First-principles data

Cu2NiGeO4 in P2/m
functional: HSE06
theoretical band-gap energy: 2.31 eV

C7H5N3O in P21/c
functional: r2SCAN+rVV10 shifted to the HSE06 gap
refractive index at 589 nm in a direction 21° from the a axis: 1.55
refractive index nb at 589 nm: 1.99
refractive index n for 589 nm light polarised at 22° to the c axis: 2.25

CaRhB4 in Cmmm
functional: r2SCAN
unscreened Drude plasma energy: 2.89 eV
smallest principal value of unscreened ħω_p: 2.68 eV
first (lowest) plasmon energy: 19.64 eV
solar energy absorption of an opaque layer: 57 %
visible light transmission (VLT) through a 10 nm film: 29 %
spectral width of the indefinite-permittivity range: 0.00 eV

strontium calcium vanadium oxide (SrCa2V2O8) in R-3
functional: r2SCAN
principal component of the electric field gradient at the strontium site: -11.3 ×10²¹ V/m²
EFG asymmetry (Sr): 0.00
abs(CQ) for Sr: 83.0 MHz
highest-frequency Sr NQR line: 13.8 MHz
principal component of the electric field gradient at the calcium site: -2.19 ×10²¹ V/m²
EFG asymmetry (Ca): 0.00

C7H14N4OS in P-1
functional: r2SCAN+rVV10 shifted to the HSE06 gap
theoretical absorption onset energy minus bandgap: 0.04 eV
photon energy hν at the 10 per micron onset of direct absorption: 3.72 eV
optical absorption coefficient for vertical transitions at a wavelength of 589 nm: 0.00 per μm
ideal solar cell efficiency for a 0.5 μm thick absorber with direct absorption only: 0.6 %

SrTe2O5 in P21/c
functional: r2SCAN
mean atomic volume: 18.8 Å³/atom

intermetallic Sr2Rh3Pt in R-3m
functional: r2SCAN
shortest Rh–Rh distance: 2.72 angstrom
first-neighbor distance r(Rh–Pt): 2.74 angstrom
first-neighbor distance r(Sr–Pt): 3.19 angstrom

Rb2HgI2F2 in I4/mmm
functional: r2SCAN+rVV10
ΔEf: -1.81 eV per atom

Pd4TlSb2As in Imm2
functional: r2SCAN
4d-projected local density of states at the Fermi level per eV per palladium atom: 0.24
6s-projected local density of states at the Fermi level per eV per thallium atom: 0.16
6p-projected local density of states at the Fermi level per eV per thallium atom: 0.20
5s-projected local density of states at the Fermi level per eV per antimony atom: 0.079
5p-projected local density of states at the Fermi level per eV per antimony atom: 0.47
4s-projected local density of states at the Fermi level per eV per arsenic atom: 0.068

La3RhPd2In2Sn in Amm2
functional: r2SCAN
interband ε2 at 0.5 eV: 58
interband ε2 at 0.75 eV: 38
interband ε2 at 1 eV: 30
interband ε2 at 1.25 eV: 26
interband ε2 at 1.5 eV: 18
interband ε2 at 2 eV: 15

sodium lanthanum neptunium telluride (Na3La2NpTe6) in C2/m
functional: r2SCAN+rVV10
size of the spin moment per neptunium atom with spin-orbit interaction included: 3.70 Bohr magnetons

Li4PtRhO6 in C2
functional: r2SCAN shifted to the HSE06 gap
refractive index nb at 589 nm: 2.02
n (λ = 589 nm, E nearly ⊥ ab): 2.10
refractive index at 589 nm in a direction 9° from the a axis: 2.63

Zn4P6N12Te in I-43m
functional: r2SCAN
electron DOS mass mde: 2.4 m_0
effective conduction band density of states (300 K): 9.1e+19 cm⁻³
E_CB2 − E_CB1: 0.00 eV
mh: 3.5 m_0
mh* (DOS): 17 m_0
effective density of states in the valence band at 300 K: 1.7e+21 cm⁻³

CoAuSn4 in P4/mmm
functional: r2SCAN
unscreened plasma frequency: 5.01 eV
Fermi-surface rms average of vF: 7.46 ×10⁵ m/s
λ × ρ0: 16.4 ×10⁻¹⁶ Ω m²
ωp,min: 4.97 eV
largest principal value of ωp: 5.03 eV
product of resistivity and electron mean free path along the most favourable axis: 16.0 ×10⁻¹⁶ Ω m²

YGa2Al in Cmcm
functional: r2SCAN
interband ε2 at 0.5 eV: 51
interband ε2 at 0.75 eV: 46
interband ε2 at 1 eV: 49
interband ε2 at 1.25 eV: 55
interband ε2 at 1.5 eV: 40
interband ε2 at 2 eV: 31

HfNbCr in Imma
functional: r2SCAN
D(EF) with spin-orbit interaction: 0.84 per eV per atom
cohesive energy including spin-orbit coupling: 5.21 eV per atom

V3MnPd12 in P4/mmm
functional: r2SCAN
principal component of the electric field gradient at the manganese site: 0.69 ×10²¹ V/m²
EFG asymmetry (Mn): 0.00
abs(CQ) for Mn: 5.50 MHz
highest-frequency Mn NQR line: 1.65 MHz

IrAsTe4 in P2/m
functional: r2SCAN+rVV10
450 nm reflectance: 63 %
550 nm reflectance: 59 %
633 nm reflectance: 57 %
650 nm reflectance: 56 %

silver magnesium indium selenide (Ag2MgInSe4) in I-4
functional: r2SCAN+rVV10
first-neighbor distance r(Mg–Se): 2.56 angstrom
first-neighbor distance r(In–Se): 2.59 angstrom
first-neighbor distance r(Ag–Se): 2.60 angstrom

silver mercury gallium fluoride (AgHg2GaF8) in C2/m
functional: r2SCAN
Bader partial charge averaged over Ag sites: 0.82 e
Bader partial charge averaged over Hg sites: 1.36 e
Bader partial charge averaged over Ga sites: 2.20 e
Bader partial charge averaged over F sites: -0.72 e

K2CaHgCl6 in R3
functional: r2SCAN+SOC
magnitude of the valence-band spin splitting: 0.00 meV
CB spin splitting: 0.00 meV

Ba2SrSbO6 in Fm-3m
functional: r2SCAN
mean atomic volume: 16.4 Å³/atom

intermetallic Li2MgPd2In2 in R-3m
functional: r2SCAN
unscreened plasma frequency: 6.27 eV
Fermi-surface rms average of vF: 9.60 ×10⁵ m/s
λ × ρ0: 12.6 ×10⁻¹⁶ Ω m²
ωp,min: 6.07 eV
largest principal value of ωp: 6.37 eV
product of resistivity and electron mean free path along the most favourable axis: 12.3 ×10⁻¹⁶ Ω m²

cesium gold zirconium telluride (Cs2Au2ZrTe4) in C222
functional: r2SCAN+rVV10 shifted to the HSE06 gap
index of refraction along a at a wavelength of 589 nm: 3.24
refractive index nb at 589 nm: 3.14
refractive index along the c axis at 589 nm: 3.20

intermetallic LaIn3 in P63/mmc
functional: r2SCAN
bulk modulus B: 56 GPa

lanthanum magnesium rhodium germanide (La2MgRh3Ge4) in P-4m2
functional: r2SCAN
mean atomic volume: 19.4 Å³/atom

wurtzite-derived Mg2SbN3 in Cmc21
functional: r2SCAN shifted to the HSE06 gap
n(0): 2.19
electronic part of the relative permittivity (εel): 4.81
optical constant n at 589 nm: 2.30
optical birefringence (λ → ∞): 0.047
birefringence value (Δn) at λ = 589 nm: 0.075
photon energy hν at the 1 per micron onset of direct absorption: 2.75 eV

La6Sb3AsP2 in C2/m, 121Sb Mössbauer spectrum
functional: r2SCAN+rVV10
mean isomer shift δ with respect to InSb: 0.98 mm/s

BiMgAuTe3 in P21/m
functional: r2SCAN+rVV10
ΔEf: -0.37 eV per atom

magnesium iridium germanide (Mg2Ir2Ge3) in C2/m
functional: r2SCAN
ΔEf: -0.40 eV per atom

intermetallic MgPdCu2 in P4/mmm
functional: r2SCAN
interband ε2 at 0.5 eV: 48
interband ε2 at 0.75 eV: 34
interband ε2 at 1 eV: 31
interband ε2 at 1.25 eV: 27
interband ε2 at 1.5 eV: 25
interband ε2 at 2 eV: 12

intermetallic V2CrRu in P4/mmm
functional: r2SCAN
density of states at the Fermi level: 0.52 per eV per atom